1. β-trisilicon tetranitride, point defect Pt_i, charge +1, spin 1/2, about Ci symmetry, nucleus: Si with 4 N at 1.71 to 1.77 Å, 2.84 Å from the atom with the most spin, mean of 2 alike: DD-PBE0 on HSE06 geometries (remark: the isotropic part lacks core polarization) isotropic ²⁹Si hyperfine coupling a -1.18 MHz, axial ²⁹Si hyperfine coupling b (A∥ = a + 2b) -0.56 MHz
2. diamond cubic Si (space group Fd-3m), Al on Si's site next to interstitial Cr, charge 0, spin 5/2, about C3v symmetry, nucleus: Si with 4 Si at 2.32 to 2.41 Å and 1 Cr at 2.50 Å, 2.5 Å from the atom with the most spin, mean of 3 alike: DD-PBE0 on HSE06 geometries (remark: the isotropic part lacks core polarization) isotropic ²⁹Si hyperfine coupling a 7.77 MHz, axial ²⁹Si hyperfine coupling b (A∥ = a + 2b) 0.81 MHz
3. 4H-carborundum, V_Si-O_C, 4H polytype, charge 0, spin 1, on the hexagonal site of C and the quasi-cubic site of Si, about Cs symmetry, nucleus: Si with 4 C at 1.82 to 1.90 Å, 1.82 Å from the atom with the most spin, mean of 2 alike, the lower in isotropic coupling's size of 2 such: HSE06 (remark: the isotropic part lacks core polarization) isotropic ²⁹Si hyperfine coupling a 12.4 MHz, axial ²⁹Si hyperfine coupling b (A∥ = a + 2b) -0.39 MHz
4. quartz (silicon(IV) oxide) (space group P3221, no. 154), point defect N_O, charge +1, spin 1, about C1 symmetry, nucleus: Si with 3 O at 1.58 to 1.59 Å and 1 N at 1.81 Å, 1.81 Å from the atom with the most spin: DD-PBE0 on HSE06 geometries (remark: HSE06, which gave the structure, may spread the hole too far; the isotropic part lacks core polarization) isotropic ²⁹Si hyperfine coupling a 23.0 MHz, axial ²⁹Si hyperfine coupling b (A∥ = a + 2b) -0.39 MHz